Calculated properties

compound; space group; system; method; remark; result
alpha-cristobalite SiO2 (101) surface carrying 4.9 × 10¹⁴ single silanols/cm²; -; "band of the Si-O stretch of O bonded to Ru and Si (mixed with the Si-O stretch of OH bonded to Si; one mode per cell) at the reacting site after the step O-Ru(C5H5)* + HCOOH → O-Ru(O2CH)* + CpH (earlier: RuCp2 binds at O-H and loses Cp as CpH), cell covering 1.6 square nanometres"; PBEsol; "not checked against measurements; the product may have lower forms"; IR band intensity per simulation cell (electric field along the surface normal) 300 km/mol
Si-I; -; Pt(Si)-C(i) complex, spin-polarized, total moment 1 μB at charge state +1 and 0 μB at charge state 0, not the lowest-energy structure but a metastable one at charge state +1; HISS; "the same atoms are lower as another defect; the spin is unsure; such values missed their lab check"; "E_rel (q = +1, from the q = 0 geometry) 0.14 eV; Huang–Rhys factor on the q = +1 potential energy surface, starting from the q = 0 structure 6.4; effective mode energy in charge state +1, one-dimensional +1/0 configuration coordinate 21 meV; E_rel (q = 0, from the q = +1 geometry) 0.14 eV; Huang–Rhys factor on the q = 0 potential energy surface, starting from the q = +1 structure 6.3; effective mode energy in charge state 0, one-dimensional +1/0 configuration coordinate 21 meV"
amorphous multicomponent oxide with In, Ga and Zn cations in a mole ratio of 2:1:2; -; "Zn atom (bonded to 4 O; 3.75 Å from the defect) at an O vacancy holding one H (charge -1; as H on metal; the missing O was bonded to 3 In and 1 Zn; nearest metals In at 1.8 Å, In at 2.2 Å, Zn at 2.2 Å, In at 2.3 Å and Zn at 3.7 Å)"; HSE06 on r2SCAN geometries; "such values missed their lab check; a learned potential made the glass; it may ionize in a larger cell; metals trap two of the electrons, and in HSE06 such forms are almost never as stable as charge +1"; ⁶⁷Zn NMR quadrupolar coupling parameter C_Q -22.1 MHz
IrAl; Pm-3m, cubic; one Br atom captured by the Ir monovacancy; RPBE on rescaled r2SCAN geometries; "not checked against measurements; the real crystal is probably full of vacancies, unlike this ideal one; the small cell strains the interstitial, raising its energy"; "log10 of the vacancy concentration per host atom required to trap 50% of the Br at 100 °C -67.4; log10 of the vacancy concentration per host atom required to trap 50% of the Br at 400 °C -37.7; log10 of the vacancy concentration per host atom required to trap 50% of the Br at 800 °C -23.9"